{"compound": "monoclinic ZrO2", "space_group": "P21/c", "system": "Sr on Zr's site next to Ta on Zr's site, charge -2, spin 1/2, about C1 symmetry, nucleus: Sr with 7 O at 2.29 to 2.48 Å, part of the defect, 3.36 Å from the atom with the most spin", "method": "HSE06", "remark": "the isotropic part lacks core polarization", "principal ⁸⁷Sr hyperfine value (smallest in size) [MHz]": 0.02, "principal ⁸⁷Sr hyperfine value (middle in size) [MHz]": 0.04, "principal ⁸⁷Sr hyperfine value (largest in size) [MHz]": -0.32}